When Sc5Hf3N8 [R-3m] is calculated with r2SCAN, the crystallographic density D_x is 7.92 g/cm3, the ΔE vs. competing phases is -7 meV atom⁻¹, the cohesion energy is 7.00 eV/atom and the total density of states (TDOS) at E_F is 0.20 per eV per atom.

When Nd₂RhAg [P2₁/m] is calculated with r2SCAN, the crystallographic density D_x is 8.37 g/cm3, the ΔE vs. competing phases is -7 meV atom⁻¹ and the total density of states (TDOS) at E_F is 0.69 per eV per atom.

We ran r2SCAN on CaO3 [Aea2] and found that its crystallographic density D_x is 3.03 g/cm3, its ΔE vs. competing phases is 89 meV atom⁻¹ and its cohesion energy is 4.19 eV/atom.

We ran r2SCAN on CrAl3 [I4/mmm] and found that its crystallographic density D_x is 3.75 g/cm3, its ΔE vs. competing phases is -68 meV atom⁻¹, its cohesion energy is 3.77 eV/atom and its total density of states (TDOS) at E_F is 0.27 per eV per atom.

When perovskite TmGaO₃ is calculated with HSEsol, the crystallographic density D_x is 9.16 g/cm3 and the ΔE vs. competing phases is 25 meV atom⁻¹.

We ran r2SCAN on TlY5Te4 [I4/m] and found that its crystallographic density D_x is 6.50 g/cm3, its ΔE vs. competing phases is -7 meV atom⁻¹, its cohesion energy is 4.56 eV/atom and its total density of states (TDOS) at E_F is 0.38 per eV per atom.

We ran r2SCAN on LaPt₂Al₂ [P4/nmm] (NSP calculation) and found that its crystallographic density D_x is 9.90 g/cm3 and its total density of states (TDOS) at E_F is 0.726 per eV per atom.

When LaFeRhSi₂ [P4/nmm] (NSP calculation) is calculated with r2SCAN, the crystallographic density D_x is 6.92 g/cm3, the cohesion energy is 5.46 eV/atom and the total density of states (TDOS) at E_F is 0.522 per eV per atom.